DFT results

hexagonal GaLuO3 (space group P63/mmc, hexagonal) (+2.25% shear, axes [0001] and [11-20]) was studied in PBEsol, where its electron effective mass m* equals 0.29 m0.

Within PBEsol, monoclinic Hf2O8TiV (space group Cm, monoclinic) (remark: doubtful) is found to have an electron effective mass m* of 5.86 m0.

Within PBE+D3, chalcopyrite LiGaTe2 (space group I-42d) is found to have an electron effective mass m* of 0.23 m0.

rhombohedral AlGaInO6Sc (space group R3, rhombohedral) was studied in AM05, where its electron effective mass m* equals 0.34 m0.

Al2GeSiO7 (space group Cm) (+1% biaxial strain in the (001) plane) was studied in rev-vdW-DF2, where its electron effective mass m* equals 0.43 m0.

Within LDA, monoclinic Al2GaInO6 (space group Cm, monoclinic) (uniaxially strained by +1% along [001]) is found to have an electron effective mass m* of 0.30 m0.

Al3PAsSb (space group P3m1) was studied in PBE, where its electron effective mass m* equals 0.34 m0.

trigonal Br6MgPb2 (space group P-3m1, trigonal) was studied in WC, where its electron effective mass m* equals 0.50 m0.

Within GLLB-SC, trigonal Bi3GeSbTe7 (space group P3m1, trigonal) is found to have an electron effective mass m* of 0.14 m0.

monoclinic LiPS3 (space group C2/m, monoclinic) was studied in PBE, where its electron effective mass m* equals 1.65 m0.

Within rev-vdW-DF2, a sheet of PbGeO2 is found to have an electron effective mass m* of 0.64 m0.

Within GFN1-xTB (tight binding), ZrGeSi4N8 (space group Pm) (-3.6% biaxial strain in the (001) plane) (remark: doubtful) is found to have an electron effective mass m* of 3.46 m0.

NaBiTi2O6 (space group C2/m) was studied in PBE, where its electron effective mass m* equals 1.65 m0.

rhombohedral InO3Sc (space group R3c, rhombohedral) (-1.5% isotropic strain within the (10-10) plane) was studied in TPSS, where its electron effective mass m* equals 0.39 m0.

Within PBE+D3(BJ), trigonal MoS2Se2W (space group P3m1, trigonal) (+1% isotropic strain within the (0001) plane) (remark: doubtful: the k-points may have missed a band edge, or a crossing of bands) is found to have an electron effective mass m* of 0.56 m0.

Ta2NbBiO10 (space group Amm2) was studied in PBE, where its electron effective mass m* equals 1.09 m0.

Within PBE+D3(BJ), SnCdO2 (space group P4mm) is found to have an electron effective mass m* of 0.37 m0.

Within r²SCAN+D3(BJ)-ATM, monoclinic AsGa7P6 (space group Cm, monoclinic) (remark: doubtful) is found to have an electron effective mass m* of 0.30 m0.

trigonal S2Se2SnZr (space group P3m1, trigonal) (uniaxially strained by -2% along [1-100]) was studied in PBE+D3(BJ) (remark: doubtful: the gap is so narrow that the bands may be inverted), where its electron effective mass m* equals 0.42 m0.

hexagonal Cs2N2SZn3 (space group P6/mmm, hexagonal) was studied in PBE (remark: doubtful: the gap is so narrow that the bands may be inverted), where its electron effective mass m* equals 0.24 m0.

Within PBEsol, trigonal BN3Sc2 (space group P3m1, trigonal) is found to have an electron effective mass m* of 0.31 m0.

Within PBEsol, an isolated sheet of GaIn3SSe3 (ε_biax = +0.75% in plane) is found to have an electron effective mass m* of 0.18 m0.

monoclinic Al3As3In2N8 (space group Pm, monoclinic) was studied in PBE, where its electron effective mass m* equals 0.46 m0.

rhombohedral Al2AsP (space group R3m, rhombohedral) was studied in PBE, where its electron effective mass m* equals 0.33 m0.

orthorhombic HfO8Zr3 (space group Pmm2, orthorhombic) (+1.6% isotropic strain within the (100) plane) was studied in r2SCAN, where its electron effective mass m* equals 0.90 m0.

Within GLLB-SC, Li2Si2O5 (space group Ccc2) (+2% biaxial strain in the (001) plane) is found to have an electron effective mass m* of 0.60 m0.

hexagonal GaIn2LuO6 (space group P-6m2, hexagonal) was studied in PBEsol, where its electron effective mass m* equals 0.20 m0.

tetragonal Al4As3O16P (space group I-4, tetragonal) (uniaxial ε_[001] = +3%, ε⊥ = 0) was studied in PBE, where its electron effective mass m* equals 0.67 m0.

tetragonal MoO12W3 (space group I4mm, tetragonal) (uniaxially strained by -0.8% along [001]) was studied in rev-vdW-DF2 (remark: doubtful), where its electron effective mass m* equals 0.24 m0.

As measured, AgBr (Fm-3m) has an electron mass of 0.288 m_e (rocksalt, polaron mass, cyclotron resonance). rock-salt AgBr (space group Fm-3m) was studied in WC, where its electron effective mass m* equals 0.18 m0.

Within PBEsol, orthorhombic B2Ba3N4 (space group P212121, orthorhombic) (+0.8% isotropic strain within the (001) plane) (remark: doubtful) is found to have an electron effective mass m* of 2.22 m0.

Within PBEsol, α-B6O (uniaxially strained by -3% along [0001]) is found to have an electron effective mass m* of 0.34 m0.